DFT results

P42/nmc-phase ZrO2 whose cation sites are 6.25% Er and whose O sites are 1.56% vacant, the vacancies compensating the dopant, εxx = εyy = 0% referred to the polar phase's (111) plane, this phase's own lowest-energy orientation, one SQS realization, Zr30Er2O63
functional: r2SCAN+rVV10
remark: this method missed its lab check
energy relative to the polar orthorhombic Pca2_1 film: 0.0 meV per formula unit

antipolar orthorhombic Pbca ZrO2 with a gallium cation fraction of 12.5% and a compensating oxygen-vacancy concentration of 3.12% of O sites, εxx = εyy = +2% referred to the polar phase's (111) plane, this phase's own lowest-energy orientation, one SQS realization, Zr28Ga4O62
functional: r2SCAN+rVV10
remark: not checked against measurements; the polar phase is strongly distorted
energy relative to the polar orthorhombic Pca2_1 film: 50.0 meV per formula unit

polar orthorhombic (Pca21) Hf0.5Zr0.5O2 with Sr on 3.12% of the cation sites and compensating vacancies on 1.56% of the O sites, clamped to the polar phase's (001) plane at -2% biaxial strain, in its own lowest orientation, one quasi-random Zr16Hf15SrO63 cell
functional: GGA-PBEsol
remark: not checked against measurements
energy relative to the polar orthorhombic Pca2_1 film: -23.2 meV per formula unit

polar orthorhombic HfO2 (No. 29) with 3.12% of the anions replaced by N and 1.56% of the O sites vacant to balance charge, in-plane lattice fixed to that of the (001)-oriented polar phase under -2% biaxial strain, own lowest-energy orientation, Hf32O61N2 supercell
functional: r2SCAN+rVV10
remark: not checked against measurements
energy relative to the polar orthorhombic Pca2_1 film: -27.4 meV per formula unit

polar orthorhombic HfO2 (space group 29) with cation-site Mg at 6.25% and compensating O vacancies on 3.12% of the O sublattice, εxx = εyy = -2% referred to the polar phase's (111) plane, this phase's own lowest-energy orientation, one SQS realization, Hf30Mg2O62
functional: r2SCAN+rVV10
remark: not checked against measurements
energy relative to the polar orthorhombic Pca2_1 film: 0.0 meV per formula unit

tetragonal (P42/nmc) ZrO2 with Ba on 6.25% of the cation sites and compensating vacancies on 3.12% of the O sites, clamped to the polar phase's (111) plane at -2% biaxial strain, in its own lowest orientation, one quasi-random Zr30Ba2O62 cell
functional: r²SCAN
remark: the same calculation in r2SCAN+rVV10 missed its lab check; the tetragonal cell is distorted, and is tetragonal only on average
energy relative to the polar orthorhombic Pca2_1 film: -20.4 meV per formula unit

antipolar orthorhombic Pbca HfO2 with an yttrium cation fraction of 12.5% and a compensating oxygen-vacancy concentration of 3.12% of O sites, εxx = εyy = 0% referred to the polar phase's (111) plane, this phase's own lowest-energy orientation, one SQS realization, Hf28Y4O62
functional: GGA-PBEsol
remark: not checked against measurements
energy relative to the polar orthorhombic Pca2_1 film: -4.0 meV per formula unit

antipolar orthorhombic (Pbca) ZrO2, clamped to the polar phase's (011) plane at 0% biaxial strain, in its own lowest orientation
functional: HSE06 on r2SCAN+rVV10 geometries
remark: not checked against measurements
energy relative to the polar orthorhombic Pca2_1 film: -6.5 meV per formula unit